At the PET-MAD-S 1.6 (machine-learned potential) level, ScTe4 (space group P4/mcc, #124) shows a second-order elastic constant C44 of 8.94 GPa, a polycrystalline Poisson's ratio ν (Hill average) of 0.281, a polycrystalline P-wave velocity of 2.845 km s⁻¹, a polycrystalline shear wave velocity of 1.571 km s⁻¹ and a ΘD (elastic) of 164.2 K.